First-principles data

crystal, space group, functional, calculated density [g/cm³], mean nearest-neighbour distance [Å], cell parameter a [Å], cell parameter along the c axis [Å], mean bond length between the N site and its 4 nearest neighbours [Å]
rhombohedral In₂Al₂N₃As, R3m, r²SCAN, 5.277, 2.040, 3.181, 43.14, 2.002